gallium mononitride, defect pair of a Mn-on-Ga substitution and a Sc-on-Ga substitution, charge -1, spin 5/2, about Cs symmetry, nucleus: Ga with 4 N at 1.90 to 1.97 Å, 3.18 Å from the atom with the most spin, mean of 2 alike by r2SCAN on HSE06 geometries (remark: the isotropic part lacks core polarization; in a test radical the isotropic part was over 25% off the all-electron value) => isotropic hyperfine parameter a(⁶⁹Ga) 9.31 MHz, Ga-69 dipolar hyperfine constant A_dip (A∥ = A_iso + 2A_dip) 0.60 MHz